Calculated properties

Al₂PtBa (Cmcm), (0 0 1) slab, slab thickness = 7.3 Å by DFT (r2SCAN) => surface energy per unit area 1.02 J/m2
BiMg₅ (R32), (101̄0) slab, slab thickness = 4.8 Å by HSE03 => calculated energy gap 0.00 eV
Al₃Pd₂Sc₃Si (P6̄2m), (101̄0) slab, slab thickness = 12.2 Å by BLYP => calculated energy gap 0.00 eV
ScRhPtZn (F-43m) by OFR2 => near-Fermi-level density of states (DOS, window half-width ≈ 0.4 eV) 0.437 states/eV per atom